Computed values

compound & space group & system & method & result \\
\hline
hexagonal HfB$_{2}$ & - & substitutional Pb impurity at the Hf site, 12.5% Pb doping & DFT (PBEsol) & density of states within about 0.4 eV of the Fermi energy 0.136 states/eV per atom \\
(0 1 0)-oriented InGaAs$_{2}$ surface & Cm & film 6.2 angstroms in thickness & DFT (PBE) & electron affinity 4.51 eV \\